Simulation summary

the study of a defect (r2SCAN, against HSE06's band edges, with one trapped carrier's self-interaction removed) gives In on Ta's site in Li8TaNb7O24 (R3) a defect formation energy for a midgap Fermi level, minimized over the allowed atomic chemical potentials of 1.32 eV.